First-principles data

Task: estimate the RPBE on rescaled rev-vdW-DF2 geometries result for a substitutional Ti impurity at a lattice site 2.2 Å beneath the (111) surface of Ir (remark: the same calculation in rev-vdW-DF2 missed its lab check on pure metals).
Answer: substitution energy (Ti taken from solid Ti, Ir returned to solid Ir) -3.24 eV and segregation energy (from the like site 4.4 Å deep, negative if this site is favored) -0.64 eV

Task: estimate the PBEsol on r²SCAN geometries result for substitutional W on the Pd site in amorphous Pd78Cu6Si16 (mean across local environments, one per site) (remark: not checked against measurements; a learned potential made the glass).
Answer: substitution energy (against bulk W and bulk Pd) 1.15 eV

Task: estimate the BEEF-vdW on rescaled rev-vdW-DF2 geometries result for I in place of one Ni atom 4.2 Å below the Al/Ni-terminated NiAl(110) surface (remark: the same calculation in rev-vdW-DF2 missed its lab check on pure metals).
Answer: substitution energy (I taken from gaseous HI minus ½ H2, Ni returned to ferromagnetic solid Ni) 6.22 eV

Q: What does DFT (r2SCAN) give for Ru on Mo's site in amorphous MoN (mean over sites) (remark: not checked against measurements; a learned potential made the glass)?
A: The substitution energy (against bulk Ru and bulk Mo) is 1.27 eV.

Task: estimate the rev-vdW-DF2 result for one Pt dopant at a first-layer Al lattice site of the Al(111) slab (remark: this method missed its lab check on pure metals).
Answer: substitution energy (Pt taken from solid Pt, Al returned to solid Al) -1.75 eV

Task: estimate the rev-vdW-DF2 result for Ru in place of one Si atom 2.5 Å below the Si-terminated tetragonal WSi2(112) surface (remark: this method missed its lab check on pure metals).
Answer: substitution energy (Ru taken from solid Ru, Si returned to solid Si) 1.81 eV and segregation energy (from the like site 4.4 Å deep, negative if this site is favored) -0.59 eV

Q: What does r²SCAN+rVV10 on rescaled rev-vdW-DF2 geometries give for substitutional I on one Si site 5.1 Å below the Si-terminated PtSi(011) surface (indexed with b < a < c) (remark: the same calculation in rev-vdW-DF2 missed its lab check on pure metals)?
A: The substitution energy (I taken from gaseous HI minus ½ H2, Si returned to solid Si) is 3.99 eV.

Q: What does r²SCAN+rVV10 on rescaled rev-vdW-DF2 geometries give for the θ-CuAl2(001) slab with one N atom substituted at the Cu site 1.0 Å below its Al-terminated surface (N moves off-site on relaxation) (remark: the same calculation in rev-vdW-DF2 missed its lab check on pure metals; metastable, as a structure with a displaced host atom lies lower)?
A: The substitution energy (N taken from gaseous NH3 minus 3/2 H2, Cu returned to solid Cu) is 0.22 eV.

Q: What does r²SCAN+rVV10 on rescaled rev-vdW-DF2 geometries give for a single O-for-Ni substitution (site depth 0.7 Å) in Ni-terminated δ-Ni2Si(100) (indexed with b < a < c, O off-site after relaxation) (remark: the same calculation in rev-vdW-DF2 missed its lab check on pure metals; the clean slab may be magnetic)?
A: The substitution energy (O taken from gaseous H2O minus H2, Ni returned to ferromagnetic solid Ni) is 0.64 eV.

Q: What does BEEF-vdW on rescaled rev-vdW-DF2 geometries give for the γ-TiAl(110) slab with one Si-for-Al substitution 2.7 Å from its Al-terminated surface (planes indexed using the cell with four atoms) (remark: the same calculation in rev-vdW-DF2 missed its lab check on pure metals)?
A: The substitution energy (Si taken from solid Si, Al returned to solid Al) is -0.27 eV and the segregation energy (from the like site 5.5 Å deep, negative if this site is favored) is 0.05 eV.

Q: What does RPBE on rescaled rev-vdW-DF2 geometries give for Co/Si-terminated CoSi(100) with one Si atom in the outermost plane replaced by I (I moves off-site on relaxation) (remark: the same calculation in rev-vdW-DF2 missed its lab check on pure metals; the clean slab may be magnetic)?
A: The substitution energy (I taken from gaseous HI minus ½ H2, Si returned to solid Si) is 0.18 eV.

Q: What does rev-vdW-DF2 give for Br in place of one Sc atom 2.6 Å below the Al/Sc-terminated Al3Sc(111) surface (Br relaxes off the site) (remark: this method missed its lab check on pure metals)?
A: The substitution energy (Br taken from gaseous HBr minus ½ H2, Sc returned to solid Sc) is 2.85 eV and the segregation energy (from the like site 4.9 Å deep, negative if this site is favored) is -1.49 eV.